Compound, Symmetry, System, Method, Remark, Result, measured
CFe₃, Pnma, "B_C, 25% B-doped", PBE, -, density of states within about 0.4 eV of the Fermi energy 0.929 states/eV per atom; spin polarisation near the Fermi level -8.39 %; total spin moment ms of the cell 20.94 Bohr magnetons; largest local spin magnetic moment μ_spin 2.009 Bohr magnetons, -
HfO₄Si, Cmmm, -, RPBE, -, theoretical energy gap 1.9 eV, HfO4Si (amorphous): band gap = 6.0 eV
TiVO4, P-421m, "(100) surface, 6.8 Å film", r2SCAN, doubtful, density of states within about 0.2 eV of the Fermi energy 0.219 states/eV per atom; spin polarisation near the Fermi level 99.32 %, -
AlBiO₃, C2/m, -, revTPSS, -, theoretical minimum direct band gap 1.516 eV, -
ordered Mg₀.₅Cd₀.₅S(11-20) slab, P3m1, 8.1 Å thick film, r2SCAN+D4, -, electron affinity 3.6 eV, -
Al₃Be₂GaO₈, Pm, "V_Al⁰ (site 1 of 3), vs. pure elements, 42 atoms/cell", r2SCAN, doubtful: it includes the strain energy of another functional's geometry, formation enthalpy 12.9 eV, -
Al2NP, R-3m, "(11-20) surface, 4.7 Å film", r2SCAN, -, density of states within about 0.2 eV of the Fermi energy 0.258 states/eV per atom, -
W2S3Se, P3m1, "V substituting for W (next to 6 S), 25% V", PBE, "doubtful: the moment doesn't fit the electron count, so bands are partly filled on this k-mesh", total spin moment ms of the cell 0.769 Bohr magnetons; largest local spin magnetic moment μ_spin 0.768 Bohr magnetons, -